Simulation summary

- hexagonal ReSTe in P$\bar{6}$m2, no. 187: r²SCAN+rVV10 (remark: without LO-TO splitting) highest-frequency Γ mode without LO–TO splitting 392 cm^-1
- triclinic Lu$_2$Sc$_4$TaO$_{12}$ in P1, no. 1: DFT-PBEsol bulk elastic modulus 170 GPa